Simulation summary

WMo3S7Se [P3m1], +2% biaxial strain in the (0001) plane | PBE+D3(BJ) (remark: doubtful: the gap is so narrow that the bands may be inverted) | CBM effective mass 0.62 m_e
Br1 Cl1 Li6 O2 [P4/mmm], -2% biaxial strain in the (001) plane | GGA-PBEsol | CBM effective mass 0.42 m_e
Al1 Cu2 Ga1 O4 [P-3m1], +1% biaxial strain in the (0001) plane | DFT-LDA | CBM effective mass 0.53 m_e
Ge4Se3Te [Pm] | DFT-LDA (remark: doubtful) | CBM effective mass 0.28 m_e
Mg3Cd2Zn3Se8 [Cmm2] | r²SCAN | CBM effective mass 0.16 m_e
SrSc2B2O7 [R32], on the lattice of BaSc2B2O7 | GGA-PBE | CBM effective mass 0.63 m_e
Na2BiAsSnS6 [P3] | DFT-LDA | CBM effective mass 0.47 m_e
Ca1 Cd1 I1 Sb1 [Pmm2], at 1 GPa | GGA-PBE | CBM effective mass 0.25 m_e
orthorhombic CaF2 | GGA-PBEsol | CBM effective mass 0.54 m_e
hexagonal BN, +2.4% biaxial strain in the (0001) plane | non-SCC DFTB+LJ (tight binding) | CBM effective mass 0.63 m_e
KSbO3 [R-3] | DFT-LDA | CBM effective mass 0.43 m_e
Cd2 In1 O6 V1 [C2/m] | DFT-LDA | CBM effective mass 1.00 m_e
PbGa2O4 [Cc] | GLLB-SC (remark: doubtful) | CBM effective mass 0.92 m_e
Ca1 Mg1 O2 [R-3m], -1% biaxial strain in the (11-20) plane | GGA-PBEsol (remark: doubtful) | CBM effective mass 0.68 m_e
MgSn5O6 [Cm], +2.4% uniaxial strain along [010], other dimensions held | r²SCAN (remark: doubtful) | CBM effective mass 0.41 m_e
Ag1 Ge2 O6 Sc1 [R-3] | GGA-PBEsol | CBM effective mass 0.41 m_e